* Ga$_2$In$_5$P$_7$ (Cm), neutral V$_{P}$ center (site 1 of 4), 28-site supercell, all Δμ = 0 relative to the elemental phases: GGA-PBEsol formation energy 2.54 eV
* GaIn$_2$PAs$_2$ (Imm2): GGA-PBE volume 26.4 Å³/atom
* VNb$_2$TaO$_8$ (P$\bar{1}$): CHGNet 0.3.0 (machine-learned potential) volume 12.2 Å³/atom
* MnVN (I4$_1$md), (110)-oriented surface, 5.6 Å thick: GGA-PBE surface energy 2.16 J/m2